Computed values

We ran r2SCAN+rVV10 on rescaled rev-vdW-DF2 geometries on I_Pt in the outermost atomic layer of Pt(111) (I moves off-site on relaxation) (remark: the same calculation in rev-vdW-DF2 missed its lab check on pure metals) and found that its reaction energy for substituting I for Pt, consuming HI(g) and yielding ½ H₂(g) and Pt(s) is -1.04 eV and its E_segr from a like site at 4.6 Å depth to this site (negative if exothermic) is -3.42 eV.
When Ge-doped stepped Mo(321) (one substitutional dopant in the top plane) is calculated with rev-vdW-DF2 (remark: this method missed its lab check on pure metals), the ΔE_sub (Ge from Ge(s), Mo to Mo(s)) is -1.94 eV and the E_segr from a like site at 4.0 Å depth to this site (negative if exothermic) is -2.07 eV.
We ran r2SCAN+rVV10 on rescaled rev-vdW-DF2 geometries on As-substituted C54-TiSi₂(111) (Si-terminated, one Si → As, site depth 3.1 Å) (lattice parameters a < b < c) (remark: the same calculation in rev-vdW-DF2 missed its lab check on pure metals; the clean surface is partly reconstructed) and found that its substitutional impurity formation energy (μ_As set by gaseous AsH₃ minus 3/2 H₂, μ_Si by bulk solid Si) is -0.52 eV and its E_segr from a like site at 4.4 Å depth to this site (negative if exothermic) is 0.05 eV.
We ran RPBE on rescaled rev-vdW-DF2 geometries on Si-terminated NbSi₂(10-12) with one Nb atom 0.7 Å below the surface replaced by P (P moves off-site on relaxation) (remark: the same calculation in rev-vdW-DF2 missed its lab check on pure metals) and found that its substitutional impurity formation energy (μ_P set by gaseous PH₃ minus 3/2 H₂, μ_Nb by bulk solid Nb) is 1.87 eV.
We ran r2SCAN+rVV10 on rescaled rev-vdW-DF2 geometries on a single Mo-for-Si substitution 4.9 Å under the mixed Ni–Si termination of NiSi(111) (cell edges b₀ < a₀ < c₀) (remark: the same calculation in rev-vdW-DF2 missed its lab check on pure metals) and found that its ΔE_sub (Mo from Mo(s), Si to Si(s)) is 2.79 eV.
We ran r2SCAN+rVV10 on rescaled rev-vdW-DF2 geometries on a single Ta-for-Si substitution 0.6 Å under the mixed Co–Si termination of CoSi(100) (remark: the same calculation in rev-vdW-DF2 missed its lab check on pure metals; the slab may have a lower magnetic state; the clean slab may be magnetic) and found that its ΔE_sub (Ta from Ta(s), Si to Si(s)) is 0.93 eV.
We ran r2SCAN+rVV10 on rescaled rev-vdW-DF2 geometries on the Hf_Ru defect 4.2 Å beneath the CsCl-type RuSi(110) surface with mixed Ru/Si termination (remark: the same calculation in rev-vdW-DF2 missed its lab check on pure metals) and found that its ΔE_sub (Hf from Hf(s), Ru to Ru(s)) is 2.02 eV.
When the As_Al defect 2.5 Å beneath the Al/Sc-terminated (111) surface of Al₃Sc is calculated with rev-vdW-DF2 (remark: this method missed its lab check on pure metals), the substitutional impurity formation energy (μ_As set by gaseous AsH₃ minus 3/2 H₂, μ_Al by bulk solid Al) is -1.17 eV and the E_segr from a like site at 4.9 Å depth to this site (negative if exothermic) is -0.29 eV.
We ran rev-vdW-DF2 on a single chlorine atom substituted into the copper lattice 5.4 Å beneath the (100) face (remark: this method missed its lab check on pure metals) and found that its reaction energy for substituting Cl for Cu, consuming HCl(g) and yielding ½ H₂(g) and Cu(s) is 2.09 eV.
When a single silver atom substituted into the palladium lattice 4.5 Å beneath the (111) face is calculated with r2SCAN+rVV10 on rescaled rev-vdW-DF2 geometries (remark: the same calculation in rev-vdW-DF2 missed its lab check on pure metals), the ΔE_sub (Ag from Ag(s), Pd to Pd(s)) is -0.07 eV.
We ran r2SCAN+rVV10 on rescaled rev-vdW-DF2 geometries on Cl in place of one Ir atom 2.2 Å below the Ir(111) surface (remark: the same calculation in rev-vdW-DF2 missed its lab check on pure metals) and found that its reaction energy for substituting Cl for Ir, consuming HCl(g) and yielding ½ H₂(g) and Ir(s) is 4.79 eV and its E_segr from a like site at 4.4 Å depth to this site (negative if exothermic) is -0.42 eV.
We ran BEEF-vdW on rescaled rev-vdW-DF2 geometries on O in place of one Rh atom in the top plane of the stepped Rh(211) surface (O relaxes off the site) (remark: the same calculation in rev-vdW-DF2 missed its lab check on pure metals) and found that its substitution energy of O for Rh (O referenced to gas-phase H₂O minus H₂, Rh to solid Rh) is 0.67 eV and its E_segr from a like site at 4.5 Å depth to this site (negative if exothermic) is -2.94 eV.
When the Al-terminated Al₃Ti(110) slab with In substituted at one Al site 1.1 Å below the surface is calculated with r2SCAN+rVV10 on rescaled rev-vdW-DF2 geometries (remark: the same calculation in rev-vdW-DF2 missed its lab check on pure metals), the substitutional impurity formation energy (μ_In set by gaseous InH₃ minus 3/2 H₂, μ_Al by bulk solid Al) is -1.61 eV.
We ran BEEF-vdW on rescaled rev-vdW-DF2 geometries on In replacing one Ni atom in the topmost atomic layer of the Ni-terminated (100) surface of δ-Ni₂Si (indexed with b < a < c, In off-site after relaxation) (remark: the same calculation in rev-vdW-DF2 missed its lab check on pure metals; the clean slab may be magnetic) and found that its E_f(In_Ni) vs. InH₃(g) − 3/2 H₂(g) and FM solid Ni is -2.29 eV.
When the Br_Al defect 4.3 Å beneath the Al/Rh-terminated (110) surface of RhAl is calculated with BEEF-vdW on rescaled rev-vdW-DF2 geometries (remark: the same calculation in rev-vdW-DF2 missed its lab check on pure metals), the reaction energy for substituting Br for Al, consuming HBr(g) and yielding ½ H₂(g) and Al(s) is 6.08 eV.
We ran RPBE on rescaled rev-vdW-DF2 geometries on W_Mo in MoSi₂(110) (tetragonal, Mo/Si termination, site depth 2.3 Å) (remark: the same calculation in rev-vdW-DF2 missed its lab check on pure metals) and found that its ΔE_sub (W from W(s), Mo to Mo(s)) is 0.47 eV and its E_segr from a like site at 4.6 Å depth to this site (negative if exothermic) is 0.02 eV.